[r²SCAN+rVV10//rev-vdW-DF2] reaction Rh(CH3C(O)CHC(CH2)O)(acac)* → Rh(acac)* + CH3C(O)CHC(CH2)O* on Rh(111) precovered with 2.5 I per nm², 1.57 nm² cell, acac: acetylacetonate (remark: the same calculation in rev-vdW-DF2 missed its lab check on clean surfaces' barriers; DFT didn't follow the whole path; the slab's lower magnetic state isn't used; the clean surface's cell may differ in width; the clean surface's value is doubtful): change in transition-state energy from the clean surface, with both energies relative to the gas = 0.49 eV
[r²SCAN+rVV10//rev-vdW-DF2] C54-TiSi₂(111) surface step SiH₄(a) → SiH₃(a) + H(a) (Si-terminated, 4.4 CH₃CH(CH₃)O/nm² preadsorbed), cell cross-section 1.36 nm^2 (remark: the same calculation in rev-vdW-DF2 missed its lab check on clean surfaces' barriers; the layer has a lower arrangement that the search missed; the surface itself rearranges; counts from the reactant's rearranged layer; the top may be too high, as its layer is in a higher form than the reactant's; the search may have missed a lower arrangement of the layer; the clean surface's value is doubtful; it binds differently on the clean surface): change in transition-state energy from the clean surface, with both energies relative to the gas = 0.92 eV
[r²SCAN+rVV10//rev-vdW-DF2] reaction Ru(C2H5)Cp(CO)2* + O* → Ru(cyclo[CCHCHCHCH])(C2H5)(CO)2* + OH* on Ru(0001) precovered with 5.0 O per nm², cell cross-section 1.59 nm^2 (remark: the same calculation in rev-vdW-DF2 missed its lab check on clean surfaces' barriers; the clean surface's cell may differ in width): change in transition-state energy from the clean surface, with both energies relative to the gas = 1.02 eV
[r²SCAN+rVV10//rev-vdW-DF2] CH₃CH₂I* → CH₂CH₂I* + H* on Mo(110) precovered with 2.7 CH₂CHCH₂/nm², cell cross-section 1.12 nm^2 (remark: the same calculation in rev-vdW-DF2 missed its lab check on clean surfaces' barriers; the barrier may be too high, as the path starts above the reactants' lowest state; the clean surface's value is doubtful; the saddle is mainly another motion than the bond's breaking; further bonds break past the saddle): change in transition-state energy from the clean surface, with both energies relative to the gas = 0.70 eV